tetragonal SrTiO3 (I4/mcm), (100) surface, 5.5 Å film / r2SCAN / surface energy per unit area 1.1 J/m^2
CdCa2Ge (Fmmm) / PET-OMAD-S (machine-learned potential) / bulk modulus B 42 GPa
Au5Sr (P6/mmm), neutral gold-site vacancy (6-fold site), 36-atom cell, Au-rich growth conditions / PBEsol / formation energy E_f 0.6 eV
Ga2TaScSi2 (C2) / PBE / cell volume per atom 17 Å³/atom
Zn2SSe (P3m1), (11-20) surface, 7.9 Å film / HSE06 / VBM depth below vacuum 6.7 eV
Ti3CrN4 (P4/mmm), C substituting for N (next to 1 Cr and 5 Ti), 1 in 16 / r2SCAN / a-axis length 2.994 Å / lattice parameter c 8.424 Å / ⟨dNN⟩ (dopant site, 6-fold coordination) 2.094 Å / volumetric strain based on volume per atom 0.338 %
Ta2RuFePb4O12 (I4/mmm) / BLYP / net magnetic moment μ 0.3 μ_B/atom
NaFeAs (sodium iron arsenide) (P4/nmm), (100)-oriented surface, slab thickness = 7.9 Å / PBE / density of states N(E) averaged over approximately EF ± 0.2 eV 0.521 states/eV per atom / near-EF spin polarization -28.69 % / largest on-site spin moment 1.978 Bohr magnetons
TiSi (titanium monosilicide) (Cmmm), (010)-oriented surface, slab thickness = 10.3 Å / PBEsol / average nearest-neighbour interatomic distance 2.618 Å / slab thickness d between the centres of the outermost atoms 8.343 Å / minimum nearest-neighbour distance 2.617 Å
2H-TaS2 (P63/mmc), sheet, 3 layers / LDA (VWN) / density of states N(E) averaged over approximately EF ± 0.2 eV 0.756 states/eV per atom
AgInTe2 (silver indium telluride) (R3m), (11-20)-oriented surface, slab thickness = 6.6 Å / PBEsol (remark: doubtful: the gap is so narrow that the bands may be crossed or inverted) / calculated minimum direct band gap 0.548 eV [experiment: bulk AgInTe2 (I-42d): smallest direct gap = 1.12 eV (300 K, absorption)]
SbBr3 (antimony tribromide) (C2/m) / LDA (remark: doubtful: it includes the strain energy of another functional's geometry) / formation energy from the elements -0.9 eV atom⁻¹ [experiment: SbBr3 (phase not stated): formation enthalpy = -59.9 kcal/mol (298 K)]
marcasite-type OsP2 (Pnnm), (010) surface, 14.7 Å film / AM05 (remark: doubtful: it includes the strain energy of another functional's geometry) / surface energy per unit area 2.2 J/m^2
ordered Cd0.4Zn0.6S0.8Te0.2 (R3m) / PBE / formation energy from the elements -0.6 eV atom⁻¹
PdPt3S4 (Fmmm) / PBE0 / calculated energy band gap 1.8 eV
NaTl (sodium thallide) (Pm-3m) / PBE / a-axis length 3.847 Å / density ρ 6.633 g/cm^3 / average nearest-neighbour interatomic distance 3.331 Å / minimum nearest-neighbour distance 3.331 Å
In2Ga2P3Bi (Cm) / PBEsol / cell volume per atom 25 Å³/atom
BiSbO4 (bismuth antimonate) (Cmmm), (010)-oriented surface, slab thickness = 7.4 Å / PBE / surface energy per unit area 0.2 J/m^2
BiK6SbS8 (Cm), strontium-for-potassium substitution (site 1 of 4), dopant: Sr, 16.7% / PBE / a-axis length 11.28 Å / cell length b 11.27 Å / lattice parameter c 7.664 Å / ⟨dNN⟩ (dopant site, 13-fold coordination) 3.629 Å / volumetric strain based on volume per atom -2.026 %
Al4Ga2NP2As3 (Cm) / r2SCAN+D3(BJ) / hole conductivity effective mass (directional harmonic mean) 0.282 m₀
Cd4S3Se (P3m1), (11-20) surface, 10.6 Å film / PBE / average nearest-neighbour interatomic distance 2.536 Å / slab thickness d between the centres of the outermost atoms 9.151 Å / minimum nearest-neighbour distance 2.463 Å
GaAl3O6 (R3), neutral Al vacancy (site 1 of 3), 40-atom cell, from the pure elements / MACE-MPA-0 (machine-learned potential) / formation energy E_f 11.9 eV
SnPb2Br2I4 (P3m1), tellurium-for-bromine substitution (next to 3 Pb), 1/8 substitution / HSE06@PBE / calculated widest band gap in the vicinity of the Fermi level 1.962 eV / calculated occupied-unoccupied gap 0.147 eV / M_tot per cell 0.975 Bohr magnetons / largest on-site spin moment 0.202 Bohr magnetons
rutile VO2 (P42/mnm), neutral V vacancy, 24-atom cell / RPBE+U (remark: doubtful) / density of states N(E) averaged over approximately EF ± 0.4 eV 0.359 states/eV per atom